amorphous gallium-zinc oxide (1:1 Ga:Zn), Zn atom (neighbours O at 1.93, 2.01, 2.05 and 2.06 Å; H at 1.73 Å; nearest metal Zn at 2.97 Å; 1.73 Å from the defect) at interstitial H (charge 0; as H on metal; nearest metals Zn at 1.7 Å, Zn at 2.0 Å, Ga at 3.0 Å, Ga at 3.1 Å and Ga at 3.1 Å) by LAK on r2SCAN geometries (remark: a learned potential made the glass; this form is never the stable one in HSE06) → site-projected s spin magnetisation (PAW sphere) -0.001 electrons, p-projected spin density integrated over the atomic PAW sphere 0.002 electrons, local d spin magnetization in the PAW sphere 0.103 electrons